crystal & symmetry & system & method & remark & computed band gap [eV] & measured \\
\hline
CdZn$_4$Al$_2$ & C2/m & - & LDA & - & 0.00 & - \\
Y6C3Se2S & C2/m & +1% biaxial strain in the (001) plane & HSE06 & - & 0.48 & - \\
GaGeO3 & P-31m & -2.4% uniaxial strain along [11-20] & DD-PBE0 & - & 4.98 & - \\
CdPbC4N4S4 & C2 & - & r2SCAN+SOC & doubtful: it relaxed to a cell whose proportions differ from the given one's by over 8% & 2.74 & - \\
W$_2$Ti$_2$Si$_3$Ge & Pm & - & mBEEF & - & 0.00 & - \\
Y2MoO2 & I4/mmm & - & r²SCAN & not the ground state & 0.00 & - \\
Rh$_2$In$_2$Sn & P$\bar{3}$m1 & +3% (0001) biaxial strain, out-of-plane dimension fixed & r²SCAN & - & 0.00 & - \\
Hg$_3$Zn$_5$S$_5$Se$_3$ & P3m1 & +2.4% (0001) biaxial strain, out-of-plane dimension fixed & MS-PBEl & doubtful: the gap is so narrow that the bands may be crossed or inverted & 0.11 & - \\
Bi3AsS3Te3 & Pm & - & r2SCAN+D3(BJ)-ATM & - & 0.53 & - \\
Sr2Zn3CdO6 & C2 & on the lattice of Ba2Zn3CdO6 & AM05 & - & 0.84 & - \\
TaCu & Pmmn & - & WC & - & 0.00 & - \\
4H-ZnS & - & +2.4% equibiaxial strain in (0001) & PBEsol & - & 1.90 & unstrained ZnS (4H, P63mc): band gap 3.85 eV \\
GaAl4As5 & I-4m2 & on the lattice of GaAl4P5 & HLE16 & - & 2.41 & - \\
fluorite-type AuAl$_2$ & - & -1.2% equibiaxial strain in (001) & HSE06 & - & 0.00 & unstrained AuAl2 (Fm-3m): band gap 0 eV (a metal, no gap) \\
SiO2 & Ama2 & - & DD-RSH-CAM & - & 11.08 & SiO2 (amorphous, fused silica): band gap 9.0 eV (298 K) \\
h-BN & P63/mmc & +1.5% uniaxial strain along [1-100] & QSGW & - & 6.82 & unstrained BN (hexagonal, P63/mmc): band gap 6.4 eV (approximate) \\
In$_2$Ga$_3$P$_3$As$_2$ & R3m & +1% equibiaxial strain in (11$\bar{2}$0) & HSE03 & - & 0.59 & - \\
In$_3$GaAsSb$_3$ & Pm & - & r2SCAN+rVV10 & - & 0.00 & - \\
Cd$_7$Se$_3$Te$_4$ & R3m & - & HSE06 & - & 1.00 & - \\
GeZr$_3$C$_3$Sn & Pmm2 & - & HSE06 & - & 0.00 & - \\
Pb$_2$ZnSe$_3$ & Cc & - & DD-PBE0 & - & 1.36 & - \\
CaCu$_2$In & Pmma & - & HSE12s & - & 0.00 & - \\
W$_3$Te$_5$S & Cm & - & rVV10 & - & 0.72 & - \\
CsLuSe$_2$ & P$\bar{3}$m1 & - & vdW-DF2 & - & 1.83 & - \\
ScOF & Pnma & - & TASK & - & 6.24 & - \\
Mg$_2$NbPd$_3$ & P4/mmm & +2% (100) biaxial strain, out-of-plane dimension fixed & vdW-DF & - & 0.00 & - \\
K$_2$CN$_2$ & C2/m & - & HSE06 & - & 4.46 & - \\
2H-YCuO$_2$ & - & - & M08-SO & - & 6.79 & YCuO2 (phase not stated): optical gap 3.5 eV \\
Zr$_3$Ru$_3$Ir$_3$AlIn$_2$ & Imm2 & - & HSE06 & doubtful & 0.20 & - \\
NbV$_2$S$_3$ & R32 & - & HSE06 & - & 0.00 & - \\
BeCu2GeTe4 & I-42m & - & HSE06 & doubtful & 0.41 & - \\
VInBiF$_6$ & P3 & - & TASK & - & 1.91 & - \\